| Crystal | System | Functional | Remark | Result |
|---|---|---|---|---|
| free-standing (111) slab of nonpolar orthorhombic (Pbcn) Hf0.5Zr0.5O2 with 5 cation layers | hkl relative to a 4.9 Å × 5.7 Å × 5.2 Å cell, alternating Hf and Zr cation planes, each surface covered with 4 H2O per 48 Å² cell | PBEsol on r2SCAN+rVV10 geometries | not checked against measurements | energy relative to the bulk monoclinic (P21/c) phase and free H2O at 0 K 24.4 meV per cation; energy of the crystal that it was cut from relative to the bulk monoclinic (P21/c) phase 146.2 meV per cation |
| a free-standing (111) film of 5 cation layers cut from monoclinic (P21/c) ZrO2 | with 5 H2O taken up on each face per 49 Å² cell | r2SCAN+rVV10 | not checked against measurements | energy relative to the bulk monoclinic (P21/c) phase and free H2O at 0 K -135.9 meV per cation |
| M-phase (P21/c) HfO2 (-111) film with 2 layers of metal ions and vacuum on both sides | H2O adsorbed on both faces, 4 per 44 Å² on each | r2SCAN+rVV10 | not checked against measurements | energy relative to the bulk monoclinic (P21/c) phase and free H2O at 0 K -272.1 meV per cation |